{"formula": "Ti6CO2", "sg": "P-31m, trigonal", "case": "N_O center, 1 in every 6 substituted", "xc": "DFT-LDA", "remark": "doubtful: it includes the strain energy of another functional's geometry", "substitution energy E_sub [eV]": 1.8}
{"formula": "CoCu2Al2", "sg": "I4mm, tetragonal", "xc": "DFT (PBEsol)", "bulk modulus [GPa]": 149}
{"formula": "Sc3Cu3SeS5", "sg": "P31m, trigonal", "xc": "DFT (PBEsol)", "ε_∞ (isotropic average)": 11.43, "directionally averaged long-wavelength refractive index": 3.381}
{"formula": "Cr2Rh2C", "sg": "R-3m", "case": "(10-11) surface, 4.7 Å film", "xc": "DFT (PBEsol)", "WF [eV]": 4.8}
{"formula": "SnGeSeTe", "sg": "Cm, monoclinic", "case": "P_Se center, 1 in every 9 substituted", "xc": "DFT-LDA", "remark": "doubtful: it includes the strain energy of another functional's geometry", "substitution energy E_sub [eV]": 0.9}
{"formula": "CsF2", "sg": "I4/mmm", "case": "(001) surface, 10.7 Å film", "xc": "HSE06 hybrid DFT", "WF [eV]": 7.5}
{"formula": "(0001) palladium surface", "sg": "R-3m, rhombohedral", "case": "4.5 Å thick", "xc": "PET-OMat-S (machine-learned potential)", "surface formation energy [J/m²]": 1.3, "lab value": "Pd (fcc, Fm-3m): mean surface energy 2.1 J/m²"}
{"formula": "(1 1 0) Fe2CoPd3 surface", "sg": "P4/mmm, tetragonal", "case": "3.7 Å thick", "xc": "BLYP+SOC", "electronic density of states near the Fermi level (within about 0.2 eV) [states/eV per atom]": 1.201, "maximum site-projected spin moment [μ_B]": 3.064, "max. abs. orbital moment on a single atom [μ_B]": 0.150}
{"formula": "(1 0 0) BaAu2InSn surface", "sg": "I-4m2, tetragonal", "case": "4.6 Å thick", "xc": "r2SCAN meta-GGA", "remark": "doubtful", "electronic density of states near the Fermi level (within about 0.2 eV) [states/eV per atom]": 0.584}
{"formula": "HfTiS4", "sg": "P2_1, monoclinic", "xc": "HSE12", "calculated band gap [eV]": 1.4}
{"formula": "Ti4RhBi2", "sg": "C2/c, monoclinic", "case": "Bi_Rh^{×} center, supercell size: 28 atoms", "xc": "TM", "electronic density of states near the Fermi level (within about 0.4 eV) [states/eV per atom]": 1.100}
{"formula": "MgRu6As4", "sg": "P-6m2, hexagonal", "case": "Pt_Ru center (4-fold site), 1 in every 18 substituted", "xc": "vdW-DF-cx", "electronic density of states near the Fermi level (within about 0.4 eV) [states/eV per atom]": 0.606}
{"formula": "Ca2IrRh3", "sg": "R-3m", "case": "Pt substituting for Ir, 1 in 4", "xc": "r2SCAN meta-GGA", "substitution energy E_sub [eV]": -1.0}
{"formula": "anatase titanium dioxide", "case": "La_Ti center, 1 in every 10 substituted", "xc": "DFT (PBEsol)", "substitution energy E_sub [eV]": 3.3}
{"formula": "Cs3InBr4", "sg": "I4/mmm, tetragonal", "xc": "r2SCAN meta-GGA", "bulk modulus [GPa]": 14}
{"formula": "Pt2AgCu4", "sg": "R3m, rhombohedral", "xc": "r2SCAN meta-GGA", "cell volume per atom [Å³/atom]": 14}
{"formula": "LaRh2Zn5", "sg": "Immm", "xc": "PET-MAD-S 1.6 (machine-learned potential)", "VRH shear modulus G [GPa]": 26.62, "Hill Young's modulus E_H [GPa]": 71.96, "Poisson's ratio (Voigt–Reuss–Hill average)": 0.352, "polycrystalline P-wave velocity [km/s]": 3.830, "polycrystalline transverse sound velocity [km/s]": 1.831, "Debye temperature from elastic constants [K]": 235.9}
{"formula": "Cs2KCrBr6", "sg": "Fm-3m, cubic", "xc": "DFT (PBEsol)", "E_form [eV atom⁻¹]": -1.5}
{"formula": "(11-20) InAl4P4As surface", "sg": "R3m, rhombohedral", "case": "4.0 Å thick", "xc": "HSE06 hybrid DFT", "surface formation energy [J/m²]": 0.7}
{"formula": "Ba2Ir2SnSi", "sg": "P4mm", "case": "Sb substituting for Sn, 1 in 4", "xc": "r2SCAN meta-GGA", "remark": "doubtful: it includes the strain energy of another functional's geometry", "substitution energy E_sub [eV]": -0.7}
{"formula": "RuCo4Cu9", "sg": "P-6m2, hexagonal", "case": "Ag_Cu center (site 4 of 5), x_Ag = 11.1%", "xc": "DFT (PBEsol)", "electronic density of states near the Fermi level (within about 0.4 eV) [states/eV per atom]": 0.858, "electron spin polarization in an energy window around E_F [%]": -47.46, "total spin magnetic moment of the cell [μ_B]": 6.325, "maximum site-projected spin moment [μ_B]": 1.660}
{"formula": "(0 0 1) Au6Ag5Ge surface", "sg": "Immm, orthorhombic", "case": "12.2 Å thick", "xc": "HSE06 hybrid DFT", "remark": "doubtful: the k-mesh, or the interpolation on it, may be too coarse", "WF [eV]": 4.5}
{"formula": "(0 1 0) aluminum tetraoxycarbide surface", "sg": "Cmc2_1, orthorhombic", "case": "8.6 Å thick", "xc": "DFT (PBEsol)", "ionization potential (IP) [eV]": 5.6}
{"formula": "VB3", "sg": "C2/m", "case": "C substituting for B (4-fold site), 1 in 18", "xc": "DFT-LDA", "electronic density of states near the Fermi level (within about 0.4 eV) [states/eV per atom]": 0.165}
{"formula": "Sn5Ge2Si9", "sg": "P1", "xc": "SG4", "calculated highest occupied to lowest unoccupied eigenvalue gap [eV]": 0.000}
{"formula": "Pt5B2", "sg": "C2/c, monoclinic", "xc": "DFT (PBEsol)", "remark": "without LO-TO splitting", "ω_max(Γ) [cm⁻¹]": 627}
{"formula": "Ge5Si3", "sg": "P-4m2, tetragonal", "case": "In_Ge center (site 3 of 3), 1 in every 20 substituted", "xc": "DFT-LDA", "calculated highest occupied to lowest unoccupied eigenvalue gap [eV]": 0.000}
{"formula": "Cd5S2Se3", "sg": "R3m", "xc": "r2SCAN meta-GGA", "cell volume per atom [Å³/atom]": 27}
{"formula": "CaMnFeSi2", "sg": "I-4m2", "case": "(100) surface, 7.7 Å film", "xc": "HISS", "remark": "doubtful", "electron spin polarization in an energy window around E_F [%]": 39.90}
{"formula": "TiCo3Al2", "sg": "Cmmm", "case": "neutral Ti vacancy, 36-atom cell, from the pure elements", "xc": "DFT (PBEsol)", "energy of formation [eV]": 3.2}
{"formula": "Al2AsSb", "sg": "Cm, monoclinic", "case": "Sn_Sb center (site 1 of 3), 1 in every 8 substituted", "xc": "PET-MAD-S 1.6 (machine-learned potential)", "substitution energy E_sub [eV]": 0.6}
{"formula": "W3ReSe4Te4", "sg": "Imm2, orthorhombic", "case": "As_Se center (next to 3 W), x_As = 25%", "xc": "rVV10", "lattice parameter a [Å]": 3.481, "unit-cell parameter b [Å]": 27.16, "unit cell dimension c [Å]": 6.021, "mean dopant-site bond length (CN = 3) [Å]": 2.575, "change in average atomic volume [%]": -1.604}